Computed values

compound & symmetry & system & observed & method & remark & result \\
\hline
rhombohedral neodymium oxyfluoride & - & -3% biaxial strain in the (0001) plane & - & CHGNet 0.3.0 (machine-learned potential) & - & energy relative to the unstrained cell 15.17 meV/atom; mean in-plane stress, positive in tension -5.696 GPa \\
CrVBi$_{2}$ & P$\bar{3}$m1 & -0.8% biaxial strain in the (0001) plane & - & PBE & - & net moment 1.19 μB/atom \\
ordered In$_{0.5}$Ga$_{0.5}$Se & - & 2D slab & - & HSE06 & doubtful & electron affinity 4.23 eV \\
NaCl-type hafnium monoboride & - & - & - & PBE & - & volume 14.1 Å³/atom \\
In$_{2}$NSb & Pmn2$_{1}$ & - & - & r2SCAN & - & energy of formation 0.07 eV/atom \\
RuCo$_{2}$NiSi$_{8}$ & R3m & - & - & PBE & - & energy of formation -0.40 eV/atom \\
ordered Sn$_{0.0625}$Si$_{0.4375}$Ge$_{0.5}$ & Cm & - & - & r2SCAN & - & mean electron mass 0.29 m_e \\
ordered Sn$_{0.5}$Ge$_{0.5}$S & - & 2D slab, -1.5% uniaxial strain in its plane, at right angles to a shortest lattice vector & - & LDA & - & ionization energy 5.09 eV \\
wurtzite CdS & P63mc & - & electron mass = 0.205 m_e (wurtzite, single crystal, exciton magneto-absorption) & AM05 & - & mean electron mass 0.13 m_e \\
Li2Mg4PtNi & R-3m & - & - & PBE & - & volume 16.3 Å³/atom \\
Pb$_{2}$HfZrO$_{6}$ & Fm$\bar{3}$m & - & - & PBEsol & - & volume 14.0 Å³/atom \\
TaSiC$_{2}$ & P6$_{3}$mc & -0.75% uniaxial strain along [1-100] & - & PBEsol & - & density of states within about 0.2 eV of the Fermi level 0.360 states/eV per atom; energy relative to the unstrained cell 0.736 meV/atom; uniaxial stress, positive in tension -2.522 GPa \\
Sn$_{2}$ZnF$_{6}$ & Immm & - & - & rev-vdW-DF2 & - & mean electron mass 0.56 m_e \\
manganese(II) telluride & P6$_{3}$/mmc & +3.6% biaxial strain in the (0001) plane & - & PBEsol+SOC & doubtful & density of states within about 0.2 eV of the Fermi level 0.430 states/eV per atom \\
VWN & Cm & - & - & PET-MAD-S 1.6 (machine-learned potential) & without LO-TO splitting & top optical phonon 680 cm-1 \\
Li$_{3}$Os$_{3}$PdO$_{8}$ & R$\bar{3}$m & - & - & PBEsol & - & volume 10.2 Å³/atom \\
BiSbSe$_{3}$ & - & 2D slab, +0.75% biaxial strain in its plane & - & PBEsol & - & mean electron mass 0.11 m_e \\
WRu$_{3}$ & Pmmm & - & - & PBE+SOC & - & density of states within about 0.2 eV of the Fermi level 0.942 states/eV per atom; mean Fermi velocity 4.131 10⁵ m/s \\
MnPtNi6 & P4/mmm & - & - & PBEsol & - & density of states within about 0.2 eV of the Fermi level 1.564 states/eV per atom; spin polarisation near the Fermi level -32.09 %; largest spin moment on one atom 3.098 μB \\
Ga$_{3}$Al$_{3}$P$_{4}$As$_{2}$ & Pmm2 & +2% uniaxial strain along [010] & - & PBEsol & - & volume 21.6 Å³/atom \\
Ti$_{3}$Nb$_{3}$Al$_{2}$C$_{4}$ & P3m1 & +2% uniaxial strain along [11-20] & - & PET-MAD-S 1.6 (machine-learned potential) & - & energy relative to the unstrained cell 4.713 meV/atom; uniaxial stress, positive in tension 5.737 GPa \\
HfZrNb$_{2}$Si$_{4}$ & Pmm2 & - & - & PBEsol & - & volume 16.5 Å³/atom \\
Te2P2O9 & Cc & +0.5% uniaxial strain along [100] & - & PBEsol & - & hole mass (harmonic mean over directions) 2.429 m_e; energy relative to the unstrained cell 0.091 meV/atom; uniaxial stress, positive in tension 0.578 GPa \\
In$_{4}$PAs$_{2}$Sb & R3m & +3% biaxial strain in the (0001) plane, other dimensions held & - & LDA & - & calculated band gap 0.00 eV \\
GeSe & - & sheet, +1.5% uniaxial strain along a shortest lattice vector & - & PET-OMat-S (machine-learned potential) & - & energy relative to the unstrained cell 0.741 meV/atom; uniaxial stress, positive in tension 0.339 N/m \\
Ti$_{9}$Nb & P$\bar{6}$m2 & at 10 GPa & - & GFN1-xTB (tight binding) & - & volume 16.2 Å³/atom \\
InGaSSe & - & sheet, +1.5% biaxial strain in its plane & - & PBE & - & calculated smallest direct gap 1.525 eV \\
Mg$_{6}$HgTe$_{7}$ & R3m & - & - & LDA & - & mean electron mass 0.12 m_e \\
GeSi$_{2}$O$_{6}$ & C222 & -0.5% uniaxial strain along [100] & - & r2SCAN & doubtful & hole mass (harmonic mean over directions) 2.876 m_e \\
Li$_{3}$Mn$_{3}$SbO$_{8}$ & C2/m & +3.6% biaxial strain in the (001) plane, other dimensions held & - & PBEsol & - & net moment 0.20 μB/atom \\
InSbNi2O6 & R3 & - & - & PBEsol & - & energy of formation -1.19 eV/atom \\
YSc$_{4}$InN$_{6}$ & Cm & +1.2% shear strain between [010] and [001] & - & PBE & - & calculated smallest direct gap 0.992 eV \\